Calculated properties

Q: What does DFT (r2SCAN) give for Fe substituting for Al in AlN in Fm-3m (1 in 16)?
A: The lattice constant a is 4.050 Å, the mean distance from the doped site to its 6 nearest neighbours is 2.077 Å and the change in volume per atom is 1.239 %.

Q: What does rVV10 give for a Cl$_{Se}$ center (next to 1 Mo and 2 V) in MoVSe$_{4}$ in Pmma, orthorhombic (12.5% Cl)?
A: The lattice constant a is 12.88 Å, the lattice constant b is 3.334 Å, the lattice constant c is 5.805 Å, the mean distance from the doped site to its 3 nearest neighbours is 2.474 Å and the change in volume per atom is -1.382 %.

Q: What does DFT (PBEsol) give for a Fe$_{Co}$ center (8-fold site) in Co$_{4}$Ga$_{3}$Ge in P4/mmm, tetragonal (1 in 16)?
A: The lattice constant a is 2.845 Å, the lattice constant c is 11.44 Å, the mean distance from the doped site to its 8 nearest neighbours is 2.455 Å and the change in volume per atom is -0.053 %.

Task: estimate the DFT (r2SCAN) result for a N$_{O}$ center (next to 1 Sc and 2 V) in Sc$_{2}$V$_{3}$O$_{8}$ in C2/m, monoclinic (1 in 16).
Answer: lattice constant a 10.65 Å, lattice constant b 5.801 Å, lattice constant c 4.857 Å, mean distance from the doped site to its 3 nearest neighbours 1.930 Å and change in volume per atom -0.213 %